When the Si adatom on the C49 TiSi₂(001) slab ending in a mixed Si–Ti layer (without surface reconstruction) is calculated with r2SCAN + transition-state theory with r2SCAN vibrations (remark: this method missed its lab check on pure metals' adatoms; this ideal face wouldn't be stable in equilibrium), the log₁₀(D∥ / cm² s⁻¹) of the defect at 300 °C, parallel to [100] is -6.3.

We ran PBEsol + transition-state theory with r2SCAN vibrations on La vacancy in LaSi2 [I41/amd] (remark: the same calculation in r2SCAN missed its lab check on diffusion in compounds; a lower path may exist) and found that its log10 of the basal-plane defect diffusion coefficient in cm²/s at 300 °C is -29.8.

We ran RPBE + transition-state theory with r2SCAN vibrations on the Al vacancy on Al/Rh-terminated CsCl-type RhAl(110) (ideal cut) (remark: the same calculation in r2SCAN missed its lab check on pure metals' adatoms) and found that its log₁₀(D∥ / cm² s⁻¹) of the defect at 300 °C, parallel to [001] is -12.0, its decimal logarithm of the thickness-weighted surface mass diffusivity δD in cm³/s at 100 °C, [001] direction, in the stoichiometric crystal is -46.1, its decimal logarithm of the thickness-weighted surface mass diffusivity δD in cm³/s at 300 °C, [001] direction, in the stoichiometric crystal is -33.3 and its decimal logarithm of the thickness-weighted surface mass diffusivity δD in cm³/s at 400 °C, [001] direction, in the stoichiometric crystal is -29.8.

We ran RPBE + transition-state theory with r2SCAN vibrations on a single silicon adatom on the silicon-terminated (011) face of MnP-structured IrSi (unreconstructed surface, lowest-energy termination) (remark: the same calculation in r2SCAN missed its lab check on pure metals' adatoms; the perfect crystal would probably distort at 0 K; the crystal distorts easily, so it may depend on the cell) and found that its log₁₀(D∥ / cm² s⁻¹) of the defect at 300 °C, parallel to [100] is -13.7.

We ran PBEsol + transition-state theory with r2SCAN vibrations on a single Cu vacancy on CuAl(201̄) (C2/m phase, Al/Cu termination) (ideal cut, cell with β = 125°) (remark: the same calculation in r2SCAN missed its lab check on pure metals' adatoms; a lower path may exist; a lower form of the defect may exist; another, rearranged cut of this plane is lower; this ideal face wouldn't be stable in equilibrium) and found that its log₁₀(D∥ / cm² s⁻¹) of the defect at 300 °C, parallel to [01̄0] is -13.0, its decimal logarithm of the thickness-weighted surface mass diffusivity δD in cm³/s at 100 °C, [01̄0] direction, in the stoichiometric crystal is -29.6, its decimal logarithm of the thickness-weighted surface mass diffusivity δD in cm³/s at 300 °C, [01̄0] direction, in the stoichiometric crystal is -22.3 and its decimal logarithm of the thickness-weighted surface mass diffusivity δD in cm³/s at 400 °C, [01̄0] direction, in the stoichiometric crystal is -20.3.

When an aluminum monovacancy (VAl) in rhombohedral Al₅Mo [R3̄c, No. 167] is calculated with RPBE + transition-state theory with r2SCAN vibrations (remark: the same calculation in r2SCAN missed its lab check on diffusion in compounds), the lg D of the migrating defect in the [001] direction (c axis), D in cm² s⁻¹, 300 °C is -7.4.

We ran PBEsol + transition-state theory with r2SCAN vibrations on Ni-Al divacancy in Ni2Al3 [P-3m1] (remark: the same calculation in r2SCAN missed its lab check on diffusion in compounds; a lower path may exist) and found that its lg D of the migrating defect in the [001] direction (c axis), D in cm² s⁻¹, 300 °C is -13.7.

We ran PBEsol + transition-state theory with r2SCAN vibrations on the Si adatom on the Si termination of C40-NbSi₂(101̄1) (most stable of the surface-atom displacements tried in the original surface cell) (remark: the same calculation in r2SCAN missed its lab check on pure metals' adatoms; a lower path may exist; this form of the face wouldn't be stable in equilibrium) and found that its log10 D of the defect itself, not weighted by its concentration, in cm²/s at 300 °C across [010] is -7.6.

We ran PBEsol + transition-state theory with r2SCAN vibrations on the Hf adatom on the mixed Al/Hf-terminated HfAl(001) surface (CrB structure) (without surface reconstruction) (remark: the same calculation in r2SCAN missed its lab check on pure metals' adatoms; its lowest form is Hf on Al's site plus Al adatom; a lower path may exist; this ideal face wouldn't be stable in equilibrium) and found that its log10 D of the defect itself, not weighted by its concentration, in cm²/s at 300 °C across [100] is -21.6.

We ran r2SCAN + transition-state theory with r2SCAN vibrations on Al vacancy in Ni5Al3 [Cmmm] (with the a axis shorter than b) (remark: this method missed its lab check on diffusion in compounds) and found that its lg D of the migrating defect in the [001] direction (c axis), D in cm² s⁻¹, 300 °C is -14.3.

When the Cu adatom on Al/Cu-terminated θ-CuAl2(101) (top atoms shifted to the lowest form found in the cut's own cell) is calculated with r2SCAN + transition-state theory with r2SCAN vibrations (remark: this method missed its lab check on pure metals' adatoms; its lowest form is Cu on Al's site plus Al adatom; a lower path may exist; this form of the face wouldn't be stable in equilibrium; the path runs obliquely to this direction), the log10 D of the defect itself, not weighted by its concentration, in cm²/s at 300 °C across [1̄1̄1] is -11.5, the log₁₀ δD (surface mass transport, cm³/s, 100 °C, across [1̄1̄1], stoichiometric) is -27.9, the log₁₀ δD (surface mass transport, cm³/s, 300 °C, across [1̄1̄1], stoichiometric) is -21.5 and the log₁₀ δD (surface mass transport, cm³/s, 400 °C, across [1̄1̄1], stoichiometric) is -19.8.

We ran r2SCAN + transition-state theory with r2SCAN vibrations on Cu-Al divacancy in Cu3Al [Pmmn] (with the a axis shorter than b) (remark: this method missed its lab check on diffusion in compounds; its lowest form is 2 × Cu vacancy plus Cu on Al's site; a lower path may exist) and found that its log10 of the defect diffusion coefficient along the b axis in cm²/s at 300 °C is -11.2.

We ran RPBE + transition-state theory with r2SCAN vibrations on V_PdV_Si in hexagonal palladium silicide (Pd₂Si) [P6̄2m, No. 189] (remark: the same calculation in r2SCAN missed its lab check on diffusion in compounds; the vibrations may not be converged with the k-points; a lower path may exist; may depend on the cell's size; the crystal distorts easily, so it may depend on the cell; may be far off, as the crystal is nearly unstable; an unusually small prefactor, for which the harmonic approximation is untested) and found that its lg D of the migrating defect in the [001] direction (c axis), D in cm² s⁻¹, 300 °C is -8.5.

When a single Si adatom on B20 RhSi(100) with mixed Rh/Si termination (unreconstructed surface, lowest-energy termination) is calculated with RPBE + transition-state theory with r2SCAN vibrations (remark: the same calculation in r2SCAN missed its lab check on pure metals' adatoms), the decimal logarithm of the defect diffusivity D_def in cm²/s at 300 °C for the faster of two mutually perpendicular directions in the surface plane is -5.7, the log₁₀(δD_s in cm³/s) at 100 °C (faster of two orthogonal surface directions, stoichiometric crystal) is -29.0, the log₁₀(δD_s in cm³/s) at 300 °C (faster of two orthogonal surface directions, stoichiometric crystal) is -22.0 and the log₁₀(δD_s in cm³/s) at 400 °C (faster of two orthogonal surface directions, stoichiometric crystal) is -20.1.

We ran RPBE + transition-state theory with r2SCAN vibrations on Zr–vacancy pair on the Si sublattice in orthorhombic zirconium monosilicide (ZrSi) [Cmcm, No. 63] (remark: the same calculation in r2SCAN missed its lab check on diffusion in compounds; a lower path may exist) and found that its log10 of the defect diffusion coefficient along the b axis in cm²/s at 300 °C is -36.4.

We ran PBEsol + transition-state theory with r2SCAN vibrations on Si on Ca's site paired with one Ca vacancy in CaSi [Cmcm] (remark: the same calculation in r2SCAN missed its lab check on diffusion in compounds; a lower path may exist) and found that its log10 Dd ∥ a (defect diffusivity in cm²/s, T = 300 °C) is -10.4.